Simulation summary

polar orthorhombic (Pca21) ZrO2 with Fe on 18.8% of the cation sites and compensating vacancies on 4.69% of the O sites, cell and ions relaxed to zero stress, single Zr26Fe6O61 SQS cell / r2SCAN+rVV10 / Born effective charge Z* of Fe (average) 3.69 e / Born effective charge Z* of Zr (average) 5.37 e / Born effective charge Z* of O (average) -2.65 e
Fe-doped m-ZrO2 (P21/c), 12.5 cat% Fe, with 3.12% compensating O vacancies, cell and ions relaxed to zero stress, single Zr28Fe4O62 SQS cell / r2SCAN+rVV10 / Born effective charge Z* of Fe (average) 3.76 e / Born effective charge Z* of Zr (average) 5.31 e / Born effective charge Z* of O (average) -2.64 e
Fe-doped m-Hf0.5Zr0.5O2 (P21/c), 6.25 cat% Fe, with 1.56% compensating O vacancies, cell and ions relaxed to zero stress, single Hf15Zr15Fe2O63 SQS cell / r2SCAN+rVV10 / Born effective charge Z* of Fe (average) 3.64 e / Born effective charge Z* of Hf (average) 5.17 e / Born effective charge Z* of Zr (average) 5.26 e / Born effective charge Z* of O (average) -2.60 e